Calculated properties

formula; symmetry; case; functional; remark; result
gas-phase reaction As(vinyl)3 → As(vinyl)2 + vinyl; -; -; a collision-limit estimate on r2SCAN-D4//PBE0-D3(BJ); not checked against measurements; "log10 of an upper bound on the high-pressure rate constant in s⁻¹ at 200 °C -8.4; log10 of an upper bound on the high-pressure rate constant in s⁻¹ at 300 °C -3.6; log10 of an upper bound on the high-pressure rate constant in s⁻¹ at 400 °C -0.3"
gas-phase reaction Hf(MeCp)(OiPr)3 → Hf(MeCp)(OH)(OiPr)2 + propene; -; -; PBE0-D3(BJ); -; "magnitude of the imaginary frequency at the transition state 1874 cm-1; R_TS(C-H) for bond breaking 1.327 Å; R_TS(O-C) for bond breaking 1.994 Å; TS O-H bond distance (bond being made) 1.322 Å"
diamond cubic Si; Fd-3m; In on Si's site next to interstitial Si, charge 0, spin 1/2, about Cs symmetry, nucleus: Si with 3 Si at 2.34 to 2.35 Å and 1 In at 2.59 Å, 2.94 Å from the atom with the most spin; DD-PBE0 on HSE06 geometries; probably depends on the cell's size; spin-up minus spin-down electron count in the atom's Voronoi cell 0.032 electrons
atomic H adsorbed on Ge(100)-(2×1), with one H on each dimer atom; -; 0.78 adsorbates per nm²; r2SCAN+rVV10; "not checked against measurements; at best metastable, as a reacted form is lower in r2SCAN+rVV10; a bond of the surface opens"; "adsorbate binding energy E_b (more negative = stronger binding) -1.35 eV; energy of adsorption from half an isolated H₂ molecule 0.99 eV"